compound	system	method	remark	O 1s BE shift (initial state only) vs. mean O BE of the defect-free film [eV]	ΔEB(O 1s, initial state) with respect to the same site in the defect-free cell [eV]
melt-quenched amorphous InGaZnO4 (quench rate 270 K/ps)	O atom (bonded to 1 Ga and 2 Zn; 1.72 Å from the defect) at interstitial H (charge -1; as a hydroxyl; nearest metals Ga at 2.6 Å, Zn at 2.6 Å, Ga at 2.7 Å, Zn at 2.7 Å and In at 3.0 Å)	r²SCAN	not checked against measurements; a learned potential made the glass; it may ionize in a larger cell; metals trap two of the electrons, and in HSE06 such forms are almost never as stable as charge +1; includes a lasting rearrangement of the glass; without the cell's charged background, about 0.2 eV higher per unit of positive charge; with the core hole its sign may differ	0.28	0.95